Computed values

V_O + H + F complex near the a-Al2O3/a-InGaZn4O7 interface, depth in a-Al2O3 = 0.2 Å, relative to interface 1 | hybrid DFT (HSE06) (remark: one site in one model) | net spin moment (charge state +1) 1 μB | largest Hirshfeld spin of one atom, on H (charge state +1) 0.33 μB
molybdenum (110) surface, bare before adsorption, with 4.8 × 10¹⁴ F atoms/cm² adsorbed, reaction 1/2 F2(g) → F(surface), 0.84 nm² surface cell | RPBE//r2SCAN+rVV10 (remark: r2SCAN+rVV10 missed its lab check) | mean reaction energy (from zero up to this coverage) -3.68 eV | mean reaction energy (from 3.6 per nm² up to this coverage) -3.64 eV
amorphous 1:3:6 indium-gallium-zinc oxide, O atom (bonded to 1 Ga and 2 Zn; 2.85 Å from the defect) at an O vacancy holding one H (charge -1; as H on metal; the missing O was bonded to 1 Ga and 2 Zn; nearest metals Ga at 1.5 Å, Zn at 1.7 Å, Zn at 1.8 Å, Zn at 2.7 Å and Ga at 3.3 Å) | DFT (r2SCAN) (remark: such values missed their lab check; a learned potential made the glass; metals trap two of the electrons, and in HSE06 such forms are almost never as stable as charge +1) | quadrupole coupling C_Q of ¹⁷O 4.20 MHz | field-gradient asymmetry η 0.46
polar orthorhombic (Pca21) ZrO2 with Sr on 3.12% of the cation sites and compensating vacancies on 1.56% of the O sites, biaxially strained (+2%) (001) film, single Zr31SrO63 SQS, coherent polarization reversal through the tetragonal structure | DFT (r2SCAN) (remark: not checked against measurements; the tetragonal structure is no minimum here, so the path may pass by others) | energy of the reversed state relative to the start, with the dopants left in place 17.3 meV per formula unit | spontaneous polarization (half the charge switched along c) 37.7 μC/cm²
an isolated pair of neutral Y and In atoms, lowest electronic state found, spin-unrestricted | scalar-relativistic LDA (remark: unlike r2SCAN's) | net number of unpaired spins (1.4 Å apart) 0.00
p(2×2) asymmetric-dimer reconstruction of clean Si(100), Br atom (bonded to Si of the surface) of reacted TiBr4 (split into Br3Ti (on Si) and Br (on Si)), adsorbed at an areal density of 0.85/nm² | PBEsol ΔSCF on r2SCAN+rVV10 geometries (remark: its lab check passed, but had no case like this; other products may be lower) | core-level Br 3d5/2 binding energy (from the vacuum level of the adsorbate-free surface, calibrated to one measured line) 73.92 eV
freestanding AlN thin film with (0001) orientation and 2 cation layers derived from the wurtzite structure (P63mc), 2×2 cell, with 3 × (OH⁻ added on the positive face and H⁺ added on the negative face) per 33 Å² cell, faces named by its polarization as cut | r2SCAN on r2SCAN+rVV10 geometries (remark: not checked against measurements; the film left that phase as it relaxed, and what it became depends on the search; the phase may yet survive in DFT) | excess energy per surface area (mean of both faces, relative to the crystal and free H2O at 0 K) -0.254 J/m² | energy relative to the bulk wurtzite (P63mc) phase and free H2O at 0 K -132.1 meV per cation
gaseous [ZrI4]2 | PBE0-D3(BJ) | dipole moment 1.20 D | HOMO energy -7.48 eV | computed HOMO-LUMO gap 3.68 eV | zero-point energy 15.6 kJ/mol | standard entropy at 298 K 680 J/(mol K) | harmonic wavenumber of the strongest infrared band 242 cm-1
perovskite-type CaTiO3 in which hafnium replaces 4 of the titanium atoms in 8 formula units, one SQS realization, zero-stress geometry, s.g. P1, a ≤ b ≤ c in pseudocubic notation | DFT (LDA) (remark: the same calculation in r2SCAN+rVV10 missed its lab check; the cell is polar, so this may be a frozen ferroelectric's response) | soft-mode frequency along a 80 cm-1 | soft-mode frequency along b 188 cm-1 | soft-mode frequency along c 132 cm-1 | soft-mode share of the ionic permittivity along a 0.11 | soft-mode share of the ionic permittivity along b 0.12 | soft-mode share of the ionic permittivity along c 0.07
reaction SiBr2Cl* → SiBr2* + Cl* on Si-terminated ZrSi2(021) (axes c < a < b) | rev-vdW-DF2 (remark: the saddle has no imaginary mode on a rigid slab; the surface itself rearranges) | Cl-Si distance in the transition state (breaking bond) 2.44 Å | net Bader charge on the adsorbate in the transition state -0.77 e | zero-point correction to the forward barrier -0.03 eV
gas-phase dissociation In(MeCp)Me2⁺ → In(MeCp)Me + CH3⁺ | ωB97M-V//ωB97X-D3(BJ) (remark: not checked against measurements) | dissociation energy at 0 K 5.15 eV
bare GaAs(111)B-(2×2), neutral In atom on Ga's site, 1.66 nm² surface cell | r2SCAN+rVV10 (remark: this method missed its lab check) | segregation energy from the sixth atomic layer to the second atomic layer (negative if favourable) -0.19 eV | segregation energy from the sixth atomic layer to the fourth atomic layer (negative if favourable) -0.07 eV
tetragonal Ta3B2 [No. 127] | r2SCAN + Boltzmann transport (remark: this method missed its lab check) | electron mean free path at 295 K, as ρλ over the phonon-limited resistivity (along a) 16.3 nm | electron mean free path at 295 K, as ρλ over the phonon-limited resistivity (along c) 17.5 nm | current-weighted electron mean free path at 295 K (along a) 17.7 nm | current-weighted electron mean free path at 295 K (along c) 18.3 nm
rearranged hydroxyl-terminated (OH) hexagonal La2O3(0001) slab in which F atoms replace 5.0 OH groups per nm², removal of one surface atom as LaF3(g), 1.20 nm² surface cell | RPBE//r2SCAN+rVV10 (remark: not checked against measurements; an upper bound) | removal energy (at the easiest site found, with any ligands taken from the surface) 3.67 eV
gas-phase dissociative ionization e⁻ + GeMe2(vinyl) → GeMe(vinyl) + CH3⁺ + 2 e⁻ | r2SCAN-D4//ωB97X-D3(BJ) (remark: not checked against measurements) | thermochemical threshold energy at 0 K 12.16 eV
In2O3 (amorphous), metal atom (of those within 4 Å) whose 1s level changes most at an O vacancy (charge +2) | HSE06 ΔSCF on r2SCAN geometries (remark: not checked against measurements; a learned potential made the glass; without the cell's charged background, about 0.2 eV higher per unit of positive charge; some sites aren't minima in HSE06; some sites include a lasting rearrangement of the glass) | core-level In 3d binding-energy shift (relative to its element's mean in the defect-free film, mean over 16 sites where that is In) 0.43 eV | core-level In 3d binding-energy shift (relative to its element's mean in the defect-free film, lowest of 16 sites where that is In) -0.17 eV | core-level In 3d binding-energy shift (relative to its element's mean in the defect-free film, highest of 16 sites where that is In) 0.90 eV | core-level In 3d binding-energy shift (relative to its element's mean in the defect-free film, mean over the 3 sites where it's bonded to 4 O) 0.37 eV | core-level In 3d binding-energy shift (relative to its element's mean in the defect-free film, mean over the 13 sites where it's bonded to 5 O) 0.44 eV